diamond cubic silicon, tellurium–vacancy pair (Te(Si)–v(Si)), charge +1, spin 1/2, about Cs symmetry, nucleus: Si with 3 Si at 2.34 Å, with the most spin / PBEsol on HSE06 geometries / net spin on the atom (in its Voronoi cell) 0.387 electrons
monoclinic hafnium dioxide, substitutional zirconium impurity at the hafnium site (Zr(Hf)), charge -1, spin 1/2, about C1 symmetry, nucleus: Hf with 7 O at 2.04 to 2.26 Å, 3.41 Å from the atom with the most spin / hybrid DFT (HSE06) / net spin on the atom (in its Voronoi cell) 0.005 electrons / net d spin on the atom (in its PAW sphere) 0.004 electrons
4H-silicon carbide (No. 186), substitutional fluorine impurity at the carbon site (F(C)), 4H polytype, charge +2, spin 1/2, on the quasi-cubic site of C, about Cs symmetry, nucleus: Si with 3 C at 1.82 to 1.84 Å, with the most spin, mean of 2 alike / r2SCAN on HSE06 geometries (remark: this charge is never the stable one) / net spin on the atom (in its Voronoi cell) 0.237 electrons
quartz (silicon dioxide) (No. 154), iridium interstitial (Irᵢ), charge +1, spin 1, about C2 symmetry, nucleus: Si with 4 O at 1.59 to 1.67 Å, 2.87 Å from the atom with the most spin, mean of 2 alike / PBEsol on HSE06 geometries / net spin on the atom (in its Voronoi cell) 0.000 electrons